{"compound": "LiS (lithium disulfide)", "space_group": "Fm-3m, #225", "method": "DFT (LDA)", "density of states within about 0.2 eV of the Fermi level [states/eV per atom]": 0.911, "mean Fermi velocity [10⁵ m/s]": 4.412}
{"compound": "RuFe2B3", "space_group": "R32, #155", "method": "DFT (LDA)", "density of states within about 0.2 eV of the Fermi level [states/eV per atom]": 0.402}
{"compound": "WCo3", "space_group": "P-6m2", "method": "DFT-PBEsol", "density of states within about 0.2 eV of the Fermi level [states/eV per atom]": 1.135, "mean Fermi velocity [10⁵ m/s]": 2.771, "spin polarisation near the Fermi level [%]": -21.10, "largest spin moment on one atom [μB]": 1.673}
{"compound": "Fe2Mg2Ge2N", "space_group": "C2/m, #12", "method": "DFT-r2SCAN", "density of states within about 0.2 eV of the Fermi level [states/eV per atom]": 0.478}